Computed values

We ran r2SCAN+rVV10 shifted to the HSE06 gap on ZrF4·3H2O [P21/c] and found that its RI at 589 nm (almost normal to the bc plane) is 1.49, its nb(589 nm) is 1.52 and its index of refraction at 589 nm for light polarized 9° from the c-axis is 1.55.